According to r2SCAN, Zr4RhAg (Cmmm) has a C_abs/V of a small sphere in water (400–700 nm) of 14 μm²/μm³ and a C_abs/V of a small sphere in water (700–1350 nm) of 3.8 μm²/μm³.
At the r2SCAN level, VWMo3 (Cmcm, no. 63) shows a C_abs/V of a small sphere in water (400–700 nm) of 10 μm²/μm³ and a C_abs/V of a small sphere in water (700–1350 nm) of 3.9 μm²/μm³.